Calculated properties

## AgCu$_{3}$Ni$_{2}$Sn$_{2}$ (Pmm2), +1.5% uniaxial strain along [100], other dimensions held
r²SCAN results
computed band-gap energy: 0.00 eV

## In$_{2}$Al$_{2}$Sb$_{3}$As (R3m), on the lattice of Ga2Al2Sb3As
TPSS results
remark: doubtful: so small a gap may close between the k-points
computed band-gap energy: 0.08 eV

## MgCd2HgTe4 (Cm)
r²SCAN results
computed band-gap energy: 1.00 eV

## LN (Pnma)
MS2 results
computed band-gap energy: 2.41 eV
expt.: LiNbO3 (R3c): band gap = 4.0 eV (approximate value)

## Pb2ZrNbO6 (P4/mmm), +2% biaxial strain in the (001) plane, other dimensions held
GGA-PBEsol results
computed band-gap energy: 0.00 eV

## HfSn3S3Se5 (Pm), -1.5% biaxial strain in the (001) plane
r2SCAN0 results
remark: doubtful: the step to a band edge, which was taken from another method's bands, may not hold here
computed band-gap energy: 0.99 eV

## ordered Ge$_{0.5}$Sn$_{0.5}$O$_{2}$ (P-6m2)
LAK results
computed band-gap energy: 2.90 eV

## Ga$_{2}$NP (P3m1)
PBE+D4 results
computed band-gap energy: 0.00 eV